r2SCAN meta-GGA predicts that GaN (P63mc) with F on 6.25% of the N sites (2.7×10²¹ cm⁻³) (periodic array of neutral dopants, at the undoped r2SCAN lattice, lowest competing form, site symmetry m) (remark: not checked against measurements) has an energy relative to the preferred form with site symmetry m of 0.17 eV, an average distance from F to its nearest neighbors of 2.206 Å, a shortest F nearest-neighbor distance of 1.862 Å, a maximum nearest-neighbor (NN) distance d_max of F of 2.686 Å and a F displacement from the substitutional site of 1.03 Å.